Computed values

Formula	Symmetry	Method	Result	observed
orthorhombic zinc tin oxide Zn2SnO4	Cmmm	r2SCAN shifted to the HSE06 gap	refractive index for 589 nm light polarised parallel to the a-axis 2.03; refractive index n_b at 589 nm 2.05; n_c(589 nm) 2.04	Zn2SnO4 (Fd-3m): refractive index 2
KCrSn2Br8	P-1	r2SCAN+U+rVV10 shifted to the HSE06 gap	refractive index for 589 nm light polarised at an angle of 39° to the b-axis 2.20; refractive index at 589 nm at 18° to the c axis 2.25; refractive index for 589 nm light polarised at an angle of 51° to the b-axis 2.32	-
hexagonal BaZnSiO4	P63	r2SCAN shifted to the HSE06 gap	n_⊥c (λ = 589 nm) 1.72; n_c(589 nm) 1.71	-
Mg2IBr3	P-3m1	r2SCAN+rVV10 shifted to the HSE06 gap	n_⊥c (λ = 589 nm) 1.94; n_c(589 nm) 1.92	-
trigonal RaGaAtO6	P312	r2SCAN shifted to the HSE06 gap	n_⊥c (λ = 589 nm) 2.04; n_c(589 nm) 1.96	-
tetragonal francium strontium bismuth antimonide Fr2Sr2BiSb	P4mm	r2SCAN shifted to the HSE06 gap+SOC	n_⊥c (λ = 589 nm) 3.26; n_c(589 nm) 3.23	-
orthorhombic Ca3SiO	Imma	r2SCAN shifted to the HSE06 gap	refractive index for 589 nm light polarised parallel to the a-axis 3.27; refractive index n_b at 589 nm 3.29; n_c(589 nm) 3.30	-
orthorhombic potassium gadolinium magnesium selenide KGdMgSe3	Cmcm	r2SCAN+rVV10 shifted to the HSE06 gap	refractive index for 589 nm light polarised parallel to the a-axis 2.40; refractive index n_b at 589 nm 2.26; n_c(589 nm) 2.35	-
trigonal TlAgSeCl6	P312	r2SCAN+rVV10 shifted to the HSE06 gap	n_⊥c (λ = 589 nm) 2.39; n_c(589 nm) 2.34	-
triclinic gold vanadium oxide AuV2O6	P-1	r2SCAN+U shifted to the HSE06 gap	refractive index for 589 nm light polarised at an angle of 31° to the b-axis 2.02; n (λ = 589 nm, E at 28° to a) 2.25; refractive index at 589 nm at 43° to the c axis 3.14	-
monoclinic cesium bismuth tin sulfide Cs2Bi2SnS6	C2/m	r2SCAN shifted to the HSE06 gap+SOC	refractive index along c* at a wavelength of 589 nm 2.78; refractive index for 589 nm light polarised parallel to the a-axis 3.35; refractive index n_b at 589 nm 3.39	-
orthorhombic lithium thallium vanadium oxide LiTl2VO4	Cmc21	r2SCAN shifted to the HSE06 gap	refractive index for 589 nm light polarised parallel to the a-axis 2.22; refractive index n_b at 589 nm 2.26; n_c(589 nm) 2.27	-
Li4MgTeO6	C2	r2SCAN shifted to the HSE06 gap	refractive index at 589 nm nearly normal to the ab plane 1.76; refractive index n_b at 589 nm 1.77; n (λ = 589 nm, E at 5° to a) 1.77	-
Ba2Ti2F11	P3221	r2SCAN+U shifted to the HSE06 gap	n_⊥c (λ = 589 nm) 1.54; n_c(589 nm) 1.48	-
RbTaN2	I-42d	r2SCAN shifted to the HSE06 gap	n_⊥c (λ = 589 nm) 2.38; n_c(589 nm) 2.39	-
tetragonal rubidium manganese hydride Rb3MnH5	I4/mcm	r2SCAN shifted to the HSE06 gap	n_⊥c (λ = 589 nm) 1.70; n_c(589 nm) 1.71	-
trigonal rubidium cadmium indium bromide RbCdInBr6	P312	r2SCAN+rVV10 shifted to the HSE06 gap	n_⊥c (λ = 589 nm) 1.87; n_c(589 nm) 1.85	-
monoclinic actinium aluminum vanadium oxide Ac2AlVO6	C2/m	r2SCAN+U shifted to the HSE06 gap	refractive index at 589 nm normal to the bc plane 2.05; refractive index n_b at 589 nm 2.11; n_c(589 nm) 2.11	-
orthorhombic K3TaTe2S2	Fmm2	r2SCAN+rVV10 shifted to the HSE06 gap	refractive index for 589 nm light polarised parallel to the a-axis 2.26; refractive index n_b at 589 nm 2.60; n_c(589 nm) 2.36	-
trigonal magnesium zinc oxide MgZnO2	P3m1	r2SCAN shifted to the HSE06 gap	n_⊥c (λ = 589 nm) 1.86; n_c(589 nm) 1.92	-
ε-VO(PO4)	Cc	r2SCAN shifted to the HSE06 gap	refractive index at 589 nm at 25° to the c axis 2.10; n (λ = 589 nm, E at 51° to a) 2.16; refractive index n_b at 589 nm 2.17	-
Cs3SrPu2O9	Cm	r2SCAN shifted to the HSE06 gap	n (λ = 589 nm, E at 31° to a) 2.15; refractive index at 589 nm at 32° to the c axis 2.30; refractive index n_b at 589 nm 2.30	-
rhombohedral lanthanum bismuth tin oxide La3BiSn4O14	R-3m	r2SCAN shifted to the HSE06 gap	n_⊥c (λ = 589 nm) 2.10; n_c(589 nm) 2.08	-
rhombohedral Fe3B7O13F	R3c	r2SCAN+U shifted to the HSE06 gap	n_⊥c (λ = 589 nm) 1.70; n_c(589 nm) 1.68	-